First-principles data

HISS gives the rhombohedral Al2CuTi (11-20) surface in R-3m, #166 (4.2 Å film) a calculated band-gap energy of 0.00 eV.
WC gives tetragonal MgPb4Se5 in I4, #79 a calculated band-gap energy of 0.92 eV.